Task: estimate the HSE06 result for the indium vacancy (V_In) close to the interface of arsenic-terminated In₀.₅Ga₀.₅As(001) with Al₂O₃ (d = 8.4 Å from interface 2 into In₀.₅Ga₀.₅As, bottom As-terminated (001) face of In₀.₅Ga₀.₅As facing Al₂O₃, 4-fold As coordination) (remark: one site in one model; this method missed its lab check).
Answer: isotropic As-75 hyperfine coupling constant of the atom with the largest spin density, charge state -2 460.0 MHz

Q: What does HSE06 give for an In vacancy near the heterointerface of In₀.₅Ga₀.₅As grown pseudomorphically on InP(001) (2.2 Å deep in In₀.₅Ga₀.₅As, measured from interface 1, 4-fold coordinated by As) (remark: one site in one model; this method missed its lab check)?
A: The isotropic As-75 hyperfine coupling constant of the atom with the largest spin density, charge state -2 is 223.3 MHz.

Q: What does HSE06 give for As substituting for Ga near the interface between Al₂O₃ and As-terminated GaAs(001) (d = 5.2 Å from interface 2 into GaAs, bottom As-terminated (001) face of GaAs facing Al₂O₃, 4-fold As coordination) (remark: one site in one model; this method missed its lab check)?
A: The isotropic As-75 hyperfine coupling constant of the atom with the largest spin density, charge state +1 is 137.1 MHz.

Q: What does HSE06 give for interstitial H near the interface of pseudomorphic In0.5Ga0.5P on GaAs(001) (7.1 Å into the GaAs from interface 1, bonded to 1 As + 1 Ga at charge +1, bonded to 1 Ga at charge -1) (remark: one site in one model; this method missed its lab check)?
A: The isotropic As-75 hyperfine coupling constant of the atom with the largest spin density, charge state 0 is 306.8 MHz.

Q: What does HSE06 give for the As_Ga substitutional defect near the HfO₂/GaAs(110) interface (7.1 Å toward the GaAs interior from interface 2, at the lower (110) face of GaAs against HfO₂, 4 As neighbour shell) (remark: one site in one model; this method missed its lab check)?
A: The isotropic As-75 hyperfine coupling constant of the atom with the largest spin density, charge state -1 is 1259.1 MHz.